{"formula": "AlPt8", "sg": "I4/mmm, tetragonal", "case": "-3% [001] uniaxial strain", "xc": "SevenNet-0 (machine-learned potential)", "volume per atom [Å^3/atom]": 15.5}
{"formula": "Rh2Y5O12", "sg": "C2/m, monoclinic", "case": "8 GPa", "xc": "r2SCAN meta-GGA", "volume per atom [Å^3/atom]": 12.5}
{"formula": "Ag2Au", "sg": "P-3m1", "xc": "r2SCAN-L", "volume per atom [Å^3/atom]": 17.8}
{"formula": "BiRbCl6", "sg": "R-3m, rhombohedral", "xc": "HSE06 hybrid DFT", "volume per atom [Å^3/atom]": 35.6}